DFT-r2SCAN run on ClF3H2K6 [Cm, no. 8] finished: arithmetic mean of the Voigt and Reuss shear moduli = 13.12 GPa, Young's modulus (Voigt–Reuss–Hill average) = 32.88 GPa, Poisson's ratio from the Hill-averaged bulk and shear moduli = 0.253, speed of sound (longitudinal, polycrystalline) = 4.371 km/s, polycrystalline transverse sound velocity = 2.513 km/s
MACE-MPA-0 (machine-learned potential) run on AgHfZn2 [Fm-3m, no. 225] finished: arithmetic mean of the Voigt and Reuss shear moduli = 49.08 GPa, Young's modulus (Voigt–Reuss–Hill average) = 127.5 GPa, elastic stiffness constant C11 = 143.8 GPa, elastic stiffness constant C12 = 86.13 GPa, elastic stiffness constant C44 = 70.13 GPa, Poisson's ratio from the Hill-averaged bulk and shear moduli = 0.298